Calculated properties

ZnAlPTe (R3m) | DFT (PBEsol) (remark: doubtful) | mean electronic relative permittivity 8.943 | mean lattice thermal conductivity at 300 K 19.95 W/(m K) | lattice thermal conductivity across the c axis at 300 K 22.08 W/(m K) | lattice thermal conductivity along the c axis at 300 K 15.70 W/(m K) | mean lattice thermal conductivity at 300 K with a single isotope of each element 21.11 W/(m K) | long-wavelength refractive index (mean over directions) 2.990